Formula  Symmetry  System  Method  Remark  Result
non-crystalline In–Ga–Zn oxide with [In]:[Ga]:[Zn] = 3:2:1  -  O atom (bonded to 3 In and 1 Ga; 3.68 Å from the defect) at interstitial H (charge -1; as a hydroxyl; nearest metals Ga at 2.4 Å, In at 2.8 Å, In at 3.0 Å, In at 3.2 Å and Ga at 3.2 Å)  r2SCAN meta-GGA  such values missed their lab check; a learned potential made the glass; it may ionize in a larger cell; metals trap two of the electrons, and in HSE06 such forms are almost never as stable as charge +1; includes a lasting rearrangement of the glass  ¹⁷O QCC (C_Q) 2.28 MHz; asymmetry η$_{Q}$ of the quadrupole coupling tensor 0.14
out-diffusion of carbon at the (10-11) face of ruthenium  -  1.5 C atoms/nm², from its most stable site 2.15 to 4.3 Å deep to that up to 2.15 Å deep  rev-vdW-DF2  this method missed its lab check  energy barrier for the entire pathway, neglecting zero-point vibrational energy 1.62 eV; shift in activation energy due to zero-point vibrations -0.02 eV; rate prefactor ν at 300 °C 7.7e+12 s⁻¹
amorphous oxide of In and Ga in the atomic ratio 1:1  -  Ga atom (bonded to 5 O; 3.10 Å from the defect) at interstitial H (charge -1; as a hydroxyl; nearest metals Ga at 2.4 Å, In at 2.7 Å, In at 2.8 Å, Ga at 3.0 Å and Ga at 3.1 Å)  r2SCAN meta-GGA  not checked against measurements; a learned potential made the glass; it may ionize in a larger cell; metals trap two of the electrons, and in HSE06 such forms are almost never as stable as charge +1; without the cell's charged background, about 0.2 eV higher per unit of positive charge; with the core hole its sign may differ  initial-state contribution to the Ga 1s binding energy shift from the average over Ga atoms in the defect-free film 0.61 eV; initial-state gallium 1s core-electron binding energy minus that of the same atom without the defect 0.00 eV
α-quartz silica  -  (Li$_\text{i}$ + N$_\text{O}$) complex, charge +1, spin 1/2, about C1 symmetry, nucleus: Si with 3 O at 1.59 to 1.64 Å, 1 N at 1.72 Å and 1 Li at 2.58 Å, 1.72 Å from the atom with the most spin  r²SCAN on HSE06 geometries  the isotropic part lacks core polarization  isotropic hyperfine interaction with the ²⁹Si nucleus 37.9 MHz; ²⁹Si anisotropic HFCC A$_{aniso}$ (A∥ = A$_{iso}$ + 2A_aniso) -0.57 MHz
Br-covered Al(100) at a coverage of 0.8 Br atoms/nm², starting from the clean surface  -  reaction Br(g) → Br(surface), 1.27 nm² cell  r²SCAN+rVV10  this method missed its lab check  cumulative average reaction energy up to this coverage, starting from zero -3.04 eV
α-Al2O3  R-3c  C on Al's site next to Mg on Al's site, charge +3, spin 3/2, about C1 symmetry, nucleus: O with 3 Al at 1.86 to 2.00 Å, 2.77 Å from the atom with the most spin  PBEsol on HSE06 geometries  the ground state is unsure  Fermi contact hyperfine coupling a$_{iso}$ of ¹⁷O -9.54 MHz; axial component of the ¹⁷O hyperfine tensor, (A∥ − A$_{iso}$)/2 -27.4 MHz; quadrupolar coupling constant χ of oxygen-17 -7.05 MHz; ∫(ρ↑ − ρ↓) dV over the atom's Voronoi cell 0.559 electrons
As dangling bond (backed by one As, one Ga and one In) with added Br near the interface of Al$_{2}$O$_{3}$ on As-terminated In$_{0.5}$Ga$_{0.5}$As(001)  -  0.9 Å into the In0.5Ga0.5As from interface 1, the upper As-terminated (001) face of In0.5Ga0.5As against Al2O3  r2SCAN meta-GGA  one site in one model; the site was built around H, so may be tight; a lower structure may be missing; the passivant also bonds to other atoms; not checked against measurements  Br BE w.r.t. isolated atom (Fermi level at In$_{0.5}$Ga$_{0.5}$As VB maximum, positive = bound) 2.09 eV; energy released on binding a free Br atom with the Fermi level in the middle of the In$_{0.5}$Ga$_{0.5}$As band gap 2.00 eV; Br removal energy referenced to the free atom at E$_{F}$ = E$_{v}$ + E$_{g}$ of In$_{0.5}$Ga$_{0.5}$As (positive if bound) 1.90 eV
non-crystalline Si$_{4}$O$_{5}$N$_{2}$  -  reaction Si-O + HCl → Si-Cl + H-O of one molecule with one Si-O bond, at one 1.64 Å bond picked for a low transition state and for a low product, with the attacked Si bonded to 3 O and 1 N, and the leaving O to 2 Si at an angle of 94° to the bond  rev-vdW-DF2 on r²SCAN+rVV10 geometries  not checked against measurements; a learned potential made the glass  ΔE(free molecule + empty glass → pre-reaction complex) -0.45 eV
baddeleyite-type hafnia  -  (Lu$_\text{Hf}$ + F$_\text{O}$) complex, charge +1, spin 1/2, on the O site with 3 Hf at a mean 2.08 Å, about C1 symmetry, nucleus: Hf with 7 O at 2.04 to 2.24 Å, 2.15 Å from the atom with the most spin  PBEsol on HSE06 geometries  -  ∫(ρ↑ − ρ↓) dV over the atom's Voronoi cell -0.009 electrons
(10-10)-oriented AlN whose outermost Al atoms each carry one NH$_{2}$ and whose outermost N atoms each carry one H  -  Si atom (bonded to 4 Cl, and to 2 N of the surface) of intact adsorbed SiCl4, coverage 1.08 per nm²  r²SCAN ΔSCF on r²SCAN+rVV10 geometries  not checked against measurements  Si 2p3/2 binding energy shift relative to Si bonded to 4 Cl in gas-phase SiCl$_{4}$ -3.50 eV; initial-state contribution to the Si 2p3/2 core-level shift relative to Si bonded to 4 Cl in gas-phase SiCl$_{4}$ -2.06 eV; final-state contribution to the Si 2p3/2 core-level shift relative to Si bonded to 4 Cl in gas-phase SiCl$_{4}$ -1.44 eV
wurtzite GaN  P63mc  Sc on Ga's site next to a vacancy of Ga, charge -3  r2SCAN meta-GGA  such values missed their lab check, which had only other elements  initial-state E$_{B}$(defective) − E$_{B}$(pristine) for Ga 2p, averaged over 2 atoms 2.8 Å from the defect center -1.37 eV; initial-state E$_{B}$(defective) − E$_{B}$(pristine) for Ga 2p, averaged over 2 atoms 3.5 Å from the defect center -1.38 eV; initial-state Ga 2p core-level binding energy shift relative to the pristine crystal for an atom 3.8 Å from the defect center -1.24 eV; initial-state Ga 2p core-level binding energy shift relative to the pristine crystal for an atom 4.1 Å from the defect center -1.36 eV; initial-state E$_{B}$(defective) − E$_{B}$(pristine) for Ga 2p, averaged over 2 atoms 4.4 Å from the defect center -1.35 eV
ordered Hf$_{0.5}$Zr$_{0.5}$O$_{2}$  Pc  (H$_\text{i}$ + W$_\text{Hf}$) complex, net spin 2 μB at charge -1 and 1 μB at charge -2, in a metastable form at charge -1  HSE06 hybrid DFT  such energies were too low in their lab check  vertical photoionization energy for electron emission from charge state -2 2.29 eV